Simulation summary

NbIrSn in #216 by r2SCAN → electron effective mass 0.28 electron masses
C2H2CaO4 in #96 by r2SCAN+rVV10 → electron effective mass 3.30 electron masses